DFT results

Compound & Space group & System & Functional & Result \\
\hline
PdTiGe & P6̄2m, No. 189 & +1% strain applied along the [11̄00] axis & hybrid DFT (HSE06) & density of states within about 0.2 eV of the Fermi energy 0.202 states/eV per atom; ΔE vs. the undeformed cell 0.791 meV per atom; σ_uniaxial (tensile > 0) 1.675 GPa \\
Pd2CuIn4 & C2/m & at 1 GPa & DFT (r2SCAN) & density of states within about 0.2 eV of the Fermi energy 0.340 states/eV per atom \\
Ni₃Hf₄ & P6/mmm, No. 191 & - & DFT (LDA) & density of states within about 0.2 eV of the Fermi energy 0.692 states/eV per atom \\
In₂SnGeP₄ & Fmm2, No. 42 & -1.5% equibiaxial strain in (001) & hybrid DFT (HSE06) & density of states within about 0.2 eV of the Fermi energy 0.070 states/eV per atom \\